Simulation summary

formula; space group; case; method; remark; ionization energy [eV]; experimental value
magnesium cadmium zinc oxide (MgCdZnO3); Cm; (010) surface plane, thickness t = 8.3 Å; HSE06@PBE; -; 7.04; -
lead tin selenide (PbSnSe2); R-3m; (11-20) surface plane, thickness t = 4.3 Å; DFT (PBE); -; 4.47; -
β-germanium nitride(0001) surface; -; thickness t = 4.6 Å; DFT (LDA); -; 6.23; -
Pb3S2Se(110) surface; I4/mmm; thickness t = 11.9 Å; DFT (LDA); -; 4.66; -
Cd2HgSSe2(100) surface; Imm2; thickness t = 4.3 Å; PBE+D3; -; 5.65; -
scandium gallium nitride (Sc2GaN3); P-3m1; (10-10) surface plane, thickness t = 10.8 Å; DFT (PBE); -; 4.30; -
ZrPtS2Se2; Pm; 2D sheet, number of layers: 1; PBE+D3(BJ); doubtful; 5.25; -
CdSb-type zinc monoarsenide(100) surface; -; thickness t = 8.6 Å; PBEsol+U; -; 5.08; -
Sn2SiGe3(010) surface; Cm; H-terminated 8.4 Å slab; PBE+D3(BJ); -; 4.64; -
WS2; -; neutral S vacancy in a sheet, 36-atom cell; DFT (PBEsol); -; 5.77; -
ruthenium arsenide (RuAs4); P2_1/c; (010) surface plane, thickness t = 10.2 Å; DFT (r2SCAN); -; 4.95; -
In4AlP5; R3m; (11-20) surface, 8.2 Å film; LAK; -; 5.73; -
NaO3Cl(001) surface; P2_1/m; thickness t = 18.7 Å; DFT (PBE); -; 6.74; -
Ga2AlP2Sb; -; (11-20) film, about 8 Å thick (on the ordered crystal's own axes), with Bi for the outermost Sb; RPBE; -; 4.73; -
Li4GeSiS6; Cm; (010) surface, 17.7 Å film; DFT (PBEsol); -; 5.94; -
InBAs2; R3m; (11-20) surface, 5.7 Å film; DFT (LDA); -; 4.49; -
GaAlO3; Pmn21; (100) surface, 6.1 Å film; DFT (PBEsol); doubtful: the cells may differ in a second way, such as a distortion that only some of them made, so their differences needn't come from the stated change; 7.01; -
mercury telluride(10-10) surface; P3_221; thickness t = 11.0 Å; HSE06@PBE; -; 5.49; HgTe (F-43m): ionisation energy = 5.5 eV (photoelectric threshold)
gallium(III) oxide; -; (100) thin film, approx. thickness 12 Å, Al instead of the outermost Ga; DFT (r2SCAN); -; 7.02; -
KAgBr2; P-3m1; (10-10) surface, 14.7 Å film; PBE+D3; -; 5.43; -
ZnLa2P2Te(11-20) surface; P-6m2; thickness t = 9.2 Å; DFT (PBE); -; 4.46; -
AgO4I(110) surface; I-42m; thickness t = 11.1 Å; HSE06@PBE; -; 8.11; -
YSc2N3; C2/m; (010) surface, 9.9 Å film; DFT (PBE); -; 2.90; -
HgSO4; Pmn21; sheet, 2 layers; revPBE+D3(BJ); -; 7.04; -